DFT results

Task: estimate the r²SCAN result for ZnCoPd6 (space group P-3m1) (2 + 2 superlattice).
Answer: magnetization M 0.41 μ_B/atom

Q: What does G0W0+BSE give for Mg3ZnS4 (space group P-43m)?
A: The median energy of optical transitions is 6.640 eV.

Q: What does rSCAN give for Ti4In (space group Immm) (remark: doubtful: it includes the strain energy of another functional's geometry)?
A: The enthalpy of formation is -0.11 eV/atom.

Q: What does PBEsol give for LiHg2InS4 (space group I-4)?
A: The electron effective mass m* is 0.14 m_e.

Task: estimate the PBEsol result for BaPbZn$_{2}$Sb$_{2}$F$_{2}$ (space group P4mm) (1/1 SL).
Answer: volume per atom 22.4 Å3/atom

Task: estimate the AM05 result for Ag$_{4}$InBi (space group F$\bar{4}$3m) (remark: doubtful: it includes the strain energy of another functional's geometry).
Answer: enthalpy of formation 0.02 eV/atom

Task: estimate the PBEsol result for Rh$_{6}$IrPt (space group P4/nmm) (2/2 SL).
Answer: D(E) averaged from about 0.4 eV below to about 0.4 eV above E$_{F}$ 1.367 states/eV per atom

Task: estimate the PET-MAD-S 1.6 (machine-learned potential) result for Cu$_{4}$TiGeSe$_{3}$S$_{3}$ (space group Cm) (1/1 SL).
Answer: Debye temperature from elastic constants 268.2 K